At the DFT (r2SCAN) level, Ni₂Pd₃Ru [No. 10] shows a volume of 13.3 Å³/atom. According to vdW-DF-C09, a GaPt₄Sc₅(110) slab [No. 123] (film thickness 4.6 Å) (remark: doubtful: it includes the strain energy of another functional's geometry) has a surface energy of 1.67 J/m2. At the hybrid DFT (HSE06) level, a tetragonal BaO₂(100) slab (film thickness 20.8 Å) shows a calculated smallest direct gap of 3.138 eV. At the DFT (r2SCAN) level, an As substitutional on Te (As(Te)) in Ga₂S₂Te [No. 109] (substitution level 1/6) shows a net spin moment of the cell of 1 μB and a largest spin moment on one atom of 0.452 μB. According to optB86b-vdW, PtPd₈Te₆ [No. 6] (pair in the middle configuration) has a density of states within about 0.4 eV of the Fermi level of 0.547 states/eV per atom. When Mg0.5Zn0.5O (alloy) is measured, the band gap is 4.5 eV (film). According to DFT (r2SCAN), ZnMgO₂ [No. 129] has a calculated widest gap near the Fermi level of 2.721 eV and a calculated gap between filled and empty levels of 2.721 eV. According to DFT (LDA), a neutral missing Ge atom (V(Ge)) in WTaGe₂Si₂ [No. 123] (24-atom cell, μi = μi(pure element)) (remark: doubtful: it includes the strain energy of another functional's geometry) has a defect formation energy of 2.96 eV. According to hybrid DFT (HSE06), the (100) surface of BaBF5 [Pmn21] (7.4 Å film) has a calculated smallest direct gap of 8.307 eV.